HSE06 predicts that the (112̄0) TlGeSbBr₆ surface [P312] (7.1 Å thick layer) has an EA of 3.38 eV.
LDA gives the (010) surface of MgZn2Se2Te [Cm] (8.3 Å film) an EA of 3.95 eV.
HISS+SOC predicts that the (010) Cs₂BaCd₂Se₄ surface [C2/m] (8.9 Å thick layer) has an EA of 2.48 eV.
PBEsol predicts that the (110) Tl₂ZrBr₆ surface [C2/m] (11.9 Å thick layer) (remark: doubtful: the cells may differ in a second way, such as a distortion that only some of them made, so their differences needn't come from the stated change) has an EA of 4.08 eV.
HSE06+D3(BJ) predicts that a sheet of Cu2MoBr6 [R-3] (1 layer) (remark: doubtful) has an EA of 6.22 eV.
vdW-DF2 gives the (112̄0) LaAuO surface [R3̄m] (6.1 Å thick layer) an EA of 2.81 eV.
r2SCAN predicts that S substituting for Br (SBr) in a sheet of CdMn₂Br₆ (1 out of 24) has an EA of 6.05 eV.
r2SCAN gives the (110) surface of Ca₂Ta₂O₇ (calcium pyrotantalate) [C2/m] (5.4 Å thick layer) an EA of 2.63 eV.
r2SCAN gives the (110) ordered InP₀.₅As₀.₅ surface [Pmn2₁] (8.2 Å thick layer) an EA of 4.04 eV.
r2SCAN predicts that the (112̄0) surface of NaO (disodium peroxide) [P6₃/mmc] (7.4 Å thick layer) has an EA of 0.83 eV.
r2SCAN predicts that the (112̄0) UBi₂O₆ surface [P3̄m1] (5.8 Å thick layer) has an EA of 4.23 eV.
HSEsol gives the (112̄0) HgGa₄As₄S surface [R3m] (4.0 Å thick layer) (remark: doubtful: the cells may differ in a second way, such as a distortion that only some of them made, so their differences needn't come from the stated change) an EA of 3.64 eV.
vdW-DF3-opt2 gives the (001) Zn₂ZrF₈ surface [C2/m] (8.5 Å thick layer) an EA of 3.76 eV.
r2SCAN+D3(BJ)-ATM gives the (101̄1) Hf₂CN₄ surface [P3̄m1] (11.3 Å thick layer) an EA of 2.67 eV.
HSE06 predicts that a free-standing 2D crystal of CdClI has an EA of 3.23 eV.
r2SCAN gives a thin (110)-oriented layer of KNa₂Sb (ca. 8 Å thick, outermost sodium exchanged for lithium) an EA of 2.72 eV.